Simulation summary

When InScAl2Sb4 (space group Pmm2) is calculated with DFT (PBEsol), the mh* (harmonic average over directions) is 0.312 m_e.

We ran r2SCAN meta-GGA on Ga2TeSe (space group P3m1) and found that its mh* (harmonic average over directions) is 0.252 m_e.

When Ba2LaNbO6 (space group Pmm2) is calculated with r2SCAN meta-GGA (remark: doubtful), the mh* (harmonic average over directions) is 2.459 m_e.

We ran DFT (PBEsol) on Y2ScGaN4 (space group P2/m) and found that its mh* (harmonic average over directions) is 0.327 m_e, its Hill shear modulus is 99.66 GPa, its VRH Young's modulus is 252.0 GPa, its VRH Poisson's ratio is 0.264 and its longitudinal wave speed cL in a polycrystal is 7.300 km s⁻¹.